Computed values

binary-encounter-Bethe (BEB) theory on Hartree-Fock orbitals with an ωB97M-V threshold predicts that gaseous Rh(OMe)2 (name: dimethoxorhodium) (remark: not checked against measurements; Hartree-Fock's electronic state may differ from DFT's) has a total electron-impact ionization cross section at 10 eV of 0.0708 Å², a total electron-impact ionization cross section at 12 eV of 0.268 Å², a total electron-impact ionization cross section at 15 eV of 1.33 Å², a total electron-impact ionization cross section at 20 eV of 3.68 Å², a total electron-impact ionization cross section at 30 eV of 7.74 Å² and a total electron-impact ionization cross section at 50 eV of 11.5 Å². a collision-limit estimate on ωB97M(2)//PBE0-D3(BJ) with Lindemann falloff predicts that the gas-phase reaction Al(CH3CH(CH2)CH3)2(hfac) → Al(CH3CH(CH2)CH3)2 + hfac (hfac: hexafluoroacetylacetonate) (remark: not checked against measurements) has a decadic logarithm of the maximum rate coefficient in s⁻¹ at 300 °C in 100 Pa of N$_{2}$ of -31.6. HSE06 on r2SCAN geometries gives an In atom (bonded to 4 O at 2.01 to 2.12 Å) in amorphous InGaZnO$_{4}$ with a low mass density of 5.53 g cm⁻³ (quenched sample no. 5, free of defects) (remark: such values missed their lab check, which had only other elements; a learned potential made the glass) a ¹¹⁵In quadrupolar coupling constant C_Q of -291 MHz. rev-vdW-DF2 gives SiBrCl$_{3}$ on Si-terminated TaSi$_{2}$(10-12) (remark: this method missed its lab check on binding energies) a Gibbs free energy change on adsorption (harmonic) at 200 °C and 10 Pa of 0.82 eV, a Gibbs free energy change on adsorption (harmonic) at 300 °C and 10 Pa of 1.06 eV and a Gibbs free energy change on adsorption (harmonic) at 400 °C and 10 Pa of 1.31 eV. r2SCAN+rVV10 predicts that the reaction SiH4(g) → SiH3* + H* (dissociative adsorption) at the two atoms of one dimer (bare Si and bare Si) on bare Si(001)-2×1 surface with one P atom buried just below the reaction site (surface supercell of 2.36 nm²) has a product-state bond length of the newly formed Si–Si bond of 2.34 angstrom and a H-Si internuclear distance across the new bond in the optimized product structure of 1.49 angstrom. r2SCAN+rVV10 gives an isolated Zr atom on unsupported graphene with a divacancy whose rim has 4 C sites occupied by O (adsorbed state, relaxed) a Zr Bader charge of 2.30 e, a Hirshfeld moment on Zr of 0.00 μ_B, a total magnetization of 0 μ_B, a shortest zirconium–oxygen distance of 2.01 angstrom and a shortest zirconium–carbon distance of 2.22 angstrom. ωB97X-D3(BJ) predicts that gaseous SiH2FI⁺ (doublet, cation of: fluoroiodosilane) has a Si partial atomic charge (Hirshfeld) of 0.56 e, a per-atom H Hirshfeld charge of 0.00 e, a F partial atomic charge (Hirshfeld) of -0.14 e, an I partial atomic charge (Hirshfeld) of 0.58 e, a Hirshfeld spin density on Si of 0.03 and a Hirshfeld spin population on each H atom of 0.01. PBE0-D3(BJ) gives the gas-phase reaction ZrCl3(NiPr2) → ZrCl3(NHiPr) + propene (remark: not checked against measurements) a ΔH(298 K) of reaction of 89.7 kJ/mol and a molar reaction entropy Δ_rS_m at 298 K and 1 bar of 197 J/(mol K). PBEsol (partly with r2SCAN force constants) + T-matrix and Boltzmann transport predicts that interstitial phosphorus in magnesia (MgO) (+3 charge state, 1 × 10²⁰ defects per cm³, at 300 K within the relaxation time approximation, excluding scattering by free carriers) (remark: the same calculation in r2SCAN missed its lab check on dopants that give free carriers; the defect's scattering is probably a little low) has a 50% accumulation frequency of the lattice thermal conductivity of 4.9 THz and a phonon mean free path (MFP) at which cumulative κ reaches 50% of the total of 20 nm. r2SCAN+rVV10 predicts that the reaction Mg-O + HF → Mg-F + H-O of one molecule with one Mg-O bond in vitreous MgSiO$_{3}$ (single 2.03 Å bond chosen for low E$_{TS}$, 5 O around the attacked Mg, 1 Si and 2 Mg around the leaving O, whose other bonds make 132° and 134° with this one) (remark: a learned potential made the glass; other bonds change too; the molecule falls apart with no barrier; the attacked bond doesn't fully break) has a ZPE(products) − ZPE(free reactant molecule) − ZPE(empty glass) of 0.12 eV. r2SCAN+rVV10 predicts that the etch step (*O)3Si(OCH3) + HCl(g) → (*O)3SiCl + CH3OH(g) (HCl replacing OCH3) on α-cristobalite SiO2(101) with 4.9 single silanols per nm² (1.63 nm² cell) has a ΔZPE‡ (relative to the adsorbed state) of 0.10 eV, a ZPE correction to the transition-state energy relative to the separated reactants of 0.15 eV, a vibrational zero-point correction to ΔE$_{ads}$ of the unreacted molecule of 0.06 eV and a vibrational zero-point energy of the separated products relative to that of the separated reactants of 0.08 eV. RPBE on rescaled rev-vdW-DF2 geometries predicts that B in place of one Ti atom 0.2 Å below the TiN(100) surface (B relaxes off the site) (remark: the same calculation in rev-vdW-DF2 missed its lab check on pure metals; run without spin, though it may be magnetic; reference state: run without spin, though it may be magnetic) has a seg. energy (ref. like site at depth 4.2 Å, negative favors this site) of -0.28 eV. r2SCAN+rVV10 gives an Al atom (bonded to 3 Cl, and to Co of the surface) of intact adsorbed AlCl3 on CoSi$_{2}$(111) (bare, Si-Co-Si termination) (at a coverage of 0.91/nm²) a smallest bonded Al–Cl distance of 2.11 angstrom, a largest bond length d(Al–Cl) of 2.29 angstrom, a r(Al_ads–Co_surf) of 2.36 angstrom and a vertical distance above the highest heavy atom of the adsorbate-free surface of 1.8 angstrom. GGA-PBEsol predicts that the band of the rock of CH3 bonded to C (mixed with the C-C stretch of CH3 bonded to C; rock of CH3 bonded to N; the lower in wavenumber of 2 such; 3 modes per cell) at the reacting site after the step Si-H* + Hf(NEtMe)4 → Si-Hf(NEtMe)3* + HNEtMe on Si(111) slab with a single H atom adsorbed on every top-layer atom (simulation cell of 1.2 nm²) (remark: not checked against measurements; the product may have lower forms; rough, from few k-points) has an absolute IR intensity A per cell (E ∥ surface, both directions summed) of 140 km/mol. r2SCAN meta-GGA predicts that a Zn atom (bonded to 4 O; 2.60 Å from the defect) at an O vacancy holding one H (charge +1; as H on metal; the missing O was bonded to 2 In and 2 Zn; nearest metals Zn at 1.8 Å, In at 2.1 Å, In at 2.5 Å, Zn at 2.6 Å and In at 3.1 Å) in amorphous In-Ga-Zn oxide (In:Ga:Zn = 3:1:2) (remark: such values missed their lab check; a learned potential made the glass) has a ⁶⁷Zn quadrupolar coupling constant C_Q of 21.6 MHz and an electric field gradient asymmetry parameter of 0.55. r2SCAN+rVV10 gives the reaction C2H5O* + H2 → EtOH + H* at a full inhibitor layer of ethanol (bound by EtOH + OH* → C2H5O* + H2O; 5.4 per nm²) on a-Al$_{2}$O$_{3}$ with a surface OH coverage of 7.2 per nm² (supercell area of 1.11 nm²) (remark: one patch of a glass that a learned potential made; the reference surface relaxed to a lower form; the slab has a lower form) a H–O separation at the saddle point for the bond that forms of 1.33 angstrom, a H–Al separation at the saddle point for the bond that forms of 1.77 angstrom, a H-H distance at the transition state, for a bond that the reaction breaks of 0.91 angstrom, an O-Al interatomic distance at the TS geometry (shorter of two bonds broken in the reaction) of 1.87 angstrom, an oxygen–aluminum distance in the transition state for the longer of the two such bonds broken in the reaction of 2.98 angstrom and a lower bound on ν$_{imag}$ of the transition state of 354 cm-1.